Simulation summary

With PBEsol at r2SCAN's lattice, we obtain for Mg on Hf's site next to interstitial H in HfO2 in Pca21 (charge -1, C1 symmetry) a d(H–O) at the defect of 0.987 Å and a H...O separation between the hydrogen of the defect and the closest acceptor it points towards of 2.041 Å.

Calculations on a surface O atom (bonded to 5 La; 3.3 Å below the adsorbate-free surface's top heavy atom) beside the adsorbed product of the step O-Zr(NEtMe)3* + H2O → O-Zr(NEtMe)2(OH)* + HNEtMe (earlier: Zr(NEtMe)4 binds at O-H and loses NEtMe as HNEtMe) on (0001)-oriented hexagonal La₂O₃ with a hydroxylated surface carrying 10.0 OH sites per nm² (at a coverage of 0.83/nm²) with PBEsol ΔSCF on r2SCAN+rVV10 geometries (remark: its lab check passed, but had no case like this; one of several forms of this termination; the surface is metastable, as it has a lower form; the substrate's O line converged slowly; the product may have lower forms; a little less sure, as it converged slowly) yield a ΔBE(O 1s) vs. the substrate peak of -0.44 eV.

Calculations on InGaZnO₄ (R3m) doped with tin to 7.7×10²⁰ atoms/cm³ (6.25% of the zinc sites) (crystal with separate Ga and Zn layers, neutral dopants in a periodic supercell, undoped r2SCAN lattice parameters, without SOC) with r2SCAN (remark: the same calculation in HSE06 missed its lab check) yield a calculated bandgap shift of the undoped host with the same number of added electrons and a uniform compensating background of 0.000 eV, an increase in the optical gap ΔE_g,opt (undoped host, equal electron density in jellium) of 1.447 eV, an optical mass of the pristine host at the same free-electron density with compensating jellium of 0.497 m0 and an unscreened ω_p of the jellium-compensated pristine host at equal electron concentration of 2.06 eV.

Calculations on the oxygen–oxygen complex (O_F–O_F) in fluorite CaF₂ (most stable configuration of each charge state) with DD-r2SCAN (remark: the supercell may bias an open shell's anisotropy; not checked against measurements) yield a lower bound over defect orientations of the formation energy change per unit tensile biaxial strain in the (001) plane, charge +2, Fermi level at VBM of -131 meV/%, a biaxial strain coefficient of the defect formation energy ((001) plane, tensile positive), highest value over all orientations, charge state +2, Fermi energy at the valence-band edge of -128 meV/%, a strain derivative of the defect formation energy for uniaxial stress along [110] (tensile strain positive), charge state +2, E_F at the VBM, minimum over defect orientations of -84 meV/% and a max ∂E_form/∂ε for [110] uniaxial stress, tension positive, maximum taken over orientations, charge state q = +2, ε_F = VBM of 11 meV/%.

With RPBE on r2SCAN geometries, we obtain for dissolved Hf in Ag in Fm-3m (remark: the same calculation in r2SCAN missed its lab check on differences between solutes) an equilibrium activation energy for diffusion by the vacancy mechanism, relative to its most stable site of 1.54 eV.

Calculations on an O atom (neighbours Ga at 1.89 Å (which has 5 O), Zn at 2.07 Å (5 O), Zn at 2.09 Å (4 O), In at 2.14 Å (5 O)) in amorphous In-Ga-Zn-O (In:Ga:Zn = 2:1:1) (pristine, quenched model 6, 1 eV broadening, energies calibrated against the measured ZnO peak) with LAK with a full core hole on r2SCAN geometries (remark: such values missed their lab check; a learned potential made the glass) yield an E_onset (O K-edge, σ = 0.25 Mb) of 532.33 eV, a centroid energy of the O K-edge absorption spectrum between 528 and 548 eV of 538.33 eV, an O K-edge XANES peak energy (peak 1 of 2) of 534.4 eV and an E_peak (O K-edge XAS, 2nd of 2 peaks) of 537.0 eV.

With binary-encounter-Bethe (BEB) theory on G0W0 levels//ωB97X-D3(BJ), we obtain for gaseous BBr3(py) (name: tribromo(pyridine)boron) (remark: this method missed its lab check) a peak total electron-impact ionisation cross-section of 28.3 Å².

With HSE06, we obtain for the magnesium–zirconium complex (Mg_Al–Zr_Al) in α-Al₂O₃ in R3̄c (charge state -1, total spin 1/2, approximate point group C1) a summed spin population Σρ(Al) of 0.03 electrons, a summed spin population Σρ(Mg) of 0.00 electrons, a summed spin population Σρ(O) of 0.26 electrons and a summed spin population Σρ(Zr) of 0.70 electrons.

Calculations on the gas-phase dissociative ionization e⁻ + NbCl4(OSiMe3) → NbCl3(OSiMe3)⁺ + Cl + 2 e⁻ with r2SCAN-D4//ωB97X-D3(BJ) (remark: not checked against measurements) yield an E_th (thermochemical, 0 K) of 9.99 eV.

With binary-encounter-Bethe (BEB) theory on G0W0 levels//ωB97X-D3(BJ), we obtain for gaseous RuCp(SiH3)(CO) (name: carbonyl(cyclopentadienyl)(silyl)ruthenium) (remark: not checked against measurements) a total cross section for ionization by electron impact at 50 eV of 25.2 Å², a total cross section for ionization by electron impact at 70 eV of 26.4 Å², a total cross section for ionization by electron impact at 100 eV of 25.5 Å², a total cross section for ionization by electron impact at 200 eV of 20.2 Å², a total cross section for ionization by electron impact at 500 eV of 11.9 Å² and a total cross section for ionization by electron impact at 1000 eV of 7.18 Å².

Calculations on a substitutional niobium impurity in Ge (q = 0, S = 1/2, Nb displaced from the lattice site, akin to an interstitial–vacancy complex) with HSE06 (partly with r2SCAN force constants) + T-matrix and Boltzmann transport (remark: the same calculation in r2SCAN missed its lab check; leaves out scattering by the defect's spin or reorientation; rough, as its electronic state depends on the k-points) yield a lattice thermal conductivity (LTC) with 1 × 10^17 defects/cm^3 at T = 300 K of 66.3 W/(m·K), a phonon thermal conductivity at 300 K and a defect density of 1 × 10¹⁸ cm⁻³ of 64.9 W/(m·K), a κ_L at 300 K with 1 × 10¹⁹ defects/cm³ of 55.2 W/(m·K) and a 300 K lattice thermal conductivity at a defect density of 1E20 cm-3 of 30.7 W/(m·K).

With r2SCAN, we obtain for an O atom (bonded to 3 In and 1 Zn; 3.51 Å from the defect) at an O vacancy (charge +2; the missing O was bonded to 4 Zn; nearest metals Zn at 2.0 Å, Zn at 2.1 Å, Zn at 2.1 Å, Zn at 2.3 Å and Ga at 3.3 Å) in amorphous In-Ga-Zn-O (In:Ga:Zn = 5:1:6) (remark: such values missed their lab check; a learned potential made the glass; the sign means little, as η is near 1) a C_Q(¹⁷O) of 2.41 MHz and an EFG asymmetry parameter η of 0.95.